Simulation summary

Al(C2H5)F* on γ-TiAl(110) with Al termination / rev-vdW-DF2 / Al–F bond length in the adsorbate: 1.89 Å
Al(N(CH3)2)2F/Al3Ta(110) (Al-terminated) / rev-vdW-DF2 / Al–F bond length in the adsorbate: 1.85 Å
Al(C2H5)2F adsorbed on Al/Ir-terminated IrAl(110) / rev-vdW-DF2 / Al–F bond length in the adsorbate: 1.83 Å
AlH(CH3)2F adsorbed on Al-terminated RuAl(100) / rev-vdW-DF2 / Al–F bond length in the adsorbate: 1.96 Å / Al–H bond length in the adsorbate: 1.83 Å